DFT results

Compound  Space group  Case  Method  Result  measured
ordered CdSe0.2S0.8  #82  -  r2SCAN meta-GGA  crystal density 4.91 g/cc; ΔE vs. competing phases 4 meV per atom; cohesive energy Ec 2.77 eV per atom  -
C49 HfSi2  Cmcm  -  r2SCAN meta-GGA  crystal density 8.03 g/cc; ΔE vs. competing phases 10 meV per atom; cohesive energy Ec 5.79 eV per atom; total density of states (TDOS) at EF 0.21 per eV per atom  density 8.03 g/cm³ (C49)
TiRu  P-6m2  no spin  r2SCAN meta-GGA  crystal density 8.23 g/cc; cohesive energy Ec 5.47 eV per atom; total density of states (TDOS) at EF 1.065 per eV per atom  -
Ca2SnO4  Pbam  -  r2SCAN meta-GGA  crystal density 4.79 g/cc; ΔE vs. competing phases -26 meV per atom; cohesive energy Ec 5.42 eV per atom  -